Simulation summary

* Ge3Si2C3 in Pm, +0.8% biaxial strain in the (100) plane: LDA density of states within about 0.2 eV of the Fermi energy 0.047 states/eV per atom